First-principles data

| formula | space group | functional | B0 [GPa] |
|---|---|---|---|
| barium indium telluride BaIn2Te4 | I422 | r2SCAN+rVV10 | 25 |